We ran r2SCAN on HSE06 geometries on a complex of Mg on the Hf site and interstitial H in monoclinic HfO2 (No. 14) (charge 0, spin 1/2, about C1 symmetry, nucleus: O with 1 H at 1.69 Å, 2 Hf at 2.06 to 2.10 Å and 1 Mg at 2.11 Å, 2.7 Å from the atom with the most spin) (remark: this charge is never the stable one) and found that its ¹⁷O quadrupolar coupling constant CQ is 1.20 MHz and its site spin magnetisation (Voronoi-cell integration) is 0.041 electrons.